[r2SCAN] MnRhGe (P-62m): ω_p = 3.67 eV, RMS Fermi velocity = 5.35 ×10⁵ m/s, bulk resistivity × electron mean free path = 20.6 ×10⁻¹⁶ Ω m², lowest Drude plasma frequency = 2.60 eV, plasma frequency along the direction where it is highest = 5.19 eV, ρλ product along the best axis = 10.4 ×10⁻¹⁶ Ω m²
[r2SCAN] LaNi5Zn7 (Imm2): ω_p = 3.73 eV, RMS Fermi velocity = 4.42 ×10⁵ m/s, bulk resistivity × electron mean free path = 16.8 ×10⁻¹⁶ Ω m², lowest Drude plasma frequency = 2.40 eV, plasma frequency along the direction where it is highest = 4.89 eV, ρλ product along the best axis = 10.3 ×10⁻¹⁶ Ω m²
[r2SCAN] hexagonal TiTa2AlC2 (P6_3/mmc): ω_p = 3.88 eV, RMS Fermi velocity = 5.72 ×10⁵ m/s, bulk resistivity × electron mean free path = 19.3 ×10⁻¹⁶ Ω m², lowest Drude plasma frequency = 2.36 eV, plasma frequency along the direction where it is highest = 4.45 eV, ρλ product along the best axis = 14.9 ×10⁻¹⁶ Ω m²
[r2SCAN] tetragonal Ca2Pd3CuSb4 (P-4m2): ω_p = 4.03 eV, RMS Fermi velocity = 6.38 ×10⁵ m/s, bulk resistivity × electron mean free path = 20.5 ×10⁻¹⁶ Ω m², lowest Drude plasma frequency = 3.53 eV, plasma frequency along the direction where it is highest = 4.25 eV, ρλ product along the best axis = 18.2 ×10⁻¹⁶ Ω m²
[r2SCAN] tetragonal UNiGa5 (P4/mmm): ω_p = 3.67 eV, RMS Fermi velocity = 4.27 ×10⁵ m/s, bulk resistivity × electron mean free path = 20.3 ×10⁻¹⁶ Ω m², lowest Drude plasma frequency = 2.19 eV, plasma frequency along the direction where it is highest = 4.22 eV, ρλ product along the best axis = 16.9 ×10⁻¹⁶ Ω m²
[r2SCAN] rhombohedral Ni2AuGe4 (R-3m): ω_p = 5.73 eV, RMS Fermi velocity = 7.83 ×10⁵ m/s, bulk resistivity × electron mean free path = 12.5 ×10⁻¹⁶ Ω m², lowest Drude plasma frequency = 4.11 eV, plasma frequency along the direction where it is highest = 6.38 eV, ρλ product along the best axis = 10.3 ×10⁻¹⁶ Ω m²
[r2SCAN] tetragonal Rh5Ir4Zn (P4/mmm): ω_p = 6.83 eV, RMS Fermi velocity = 4.89 ×10⁵ m/s, bulk resistivity × electron mean free path = 5.64 ×10⁻¹⁶ Ω m², lowest Drude plasma frequency = 4.90 eV, plasma frequency along the direction where it is highest = 7.62 eV, ρλ product along the best axis = 4.61 ×10⁻¹⁶ Ω m²
[r2SCAN] tetragonal HfMnAl2 (P4/mmm): ω_p = 3.38 eV, RMS Fermi velocity = 4.53 ×10⁵ m/s, bulk resistivity × electron mean free path = 20.7 ×10⁻¹⁶ Ω m², lowest Drude plasma frequency = 3.23 eV, plasma frequency along the direction where it is highest = 3.45 eV, ρλ product along the best axis = 19.9 ×10⁻¹⁶ Ω m²
[r2SCAN] tetragonal HfCo4B4 (P4_2/n): ω_p = 1.20 eV, RMS Fermi velocity = 1.68 ×10⁵ m/s, bulk resistivity × electron mean free path = 64.1 ×10⁻¹⁶ Ω m², lowest Drude plasma frequency = 1.04 eV, plasma frequency along the direction where it is highest = 1.27 eV, ρλ product along the best axis = 58.4 ×10⁻¹⁶ Ω m²
[r2SCAN] rhombohedral Au2SbTe (R3m): ω_p = 6.16 eV, RMS Fermi velocity = 9.53 ×10⁵ m/s, bulk resistivity × electron mean free path = 13.2 ×10⁻¹⁶ Ω m², lowest Drude plasma frequency = 5.79 eV, plasma frequency along the direction where it is highest = 6.34 eV, ρλ product along the best axis = 12.7 ×10⁻¹⁶ Ω m²
[r2SCAN] cubic YMgIr4 (F-43m): ω_p = 3.49 eV, RMS Fermi velocity = 3.12 ×10⁵ m/s, bulk resistivity × electron mean free path = 13.4 ×10⁻¹⁶ Ω m²
[r2SCAN] orthorhombic Ba3Ag4Ga4 (Immm): ω_p = 3.63 eV, RMS Fermi velocity = 4.54 ×10⁵ m/s, bulk resistivity × electron mean free path = 18.1 ×10⁻¹⁶ Ω m², lowest Drude plasma frequency = 2.67 eV, plasma frequency along the direction where it is highest = 4.10 eV, ρλ product along the best axis = 13.7 ×10⁻¹⁶ Ω m²
[r2SCAN] tetragonal Ni15GaSi4 (P4/mmm): ω_p = 1.91 eV, RMS Fermi velocity = 1.66 ×10⁵ m/s, bulk resistivity × electron mean free path = 27.2 ×10⁻¹⁶ Ω m², lowest Drude plasma frequency = 1.74 eV, plasma frequency along the direction where it is highest = 1.99 eV, ρλ product along the best axis = 23.7 ×10⁻¹⁶ Ω m²
[r2SCAN] Ti3Ta3N (Fd-3m): ω_p = 2.04 eV, RMS Fermi velocity = 1.61 ×10⁵ m/s, bulk resistivity × electron mean free path = 21.5 ×10⁻¹⁶ Ω m²
[r2SCAN] tetragonal Sc2RuBi (P4/mmm): ω_p = 4.80 eV, RMS Fermi velocity = 8.40 ×10⁵ m/s, bulk resistivity × electron mean free path = 19.8 ×10⁻¹⁶ Ω m², lowest Drude plasma frequency = 3.08 eV, plasma frequency along the direction where it is highest = 5.46 eV, ρλ product along the best axis = 16.5 ×10⁻¹⁶ Ω m²
[r2SCAN] cubic NbCr4Al (F-43m): ω_p = 3.87 eV, RMS Fermi velocity = 4.17 ×10⁵ m/s, bulk resistivity × electron mean free path = 15.0 ×10⁻¹⁶ Ω m²